At the r2SCAN level, LuFe$_6$Sn$_6$ in P6/mmm shows an elongation ratio of the Wulff shape of 1.02, a flatness of the equilibrium crystal shape of 1, a weighted surface energy γ̄ (Wulff shape) of 1.04 J m⁻², an E$_f$ of a 5 nm nanoparticle of 0.085 eV per atom and an equilibrium morphology sphericity of 0.94.